DFT results

Cu3Ni(OH)6Cl2 [R-3m] by r2SCAN+U and HSE06 → optical permittivity ε_opt 3.27, lattice contribution to the permittivity ε_latt 3.19, optical refractive index 1.81, optical anisotropy Δn 0.021, reflectivity below the band gap 0.083, electronic polarizability 19.2 Å³ per formula unit
Gd2V2O7 [C2] by r2SCAN+U and HSE06 (remark: has imaginary modes) → optical permittivity ε_opt 4.34, optical refractive index 2.08, optical anisotropy Δn 0.238, reflectivity below the band gap 0.124, electronic polarizability 20.6 Å³ per formula unit, ωLO,max 851 cm^-1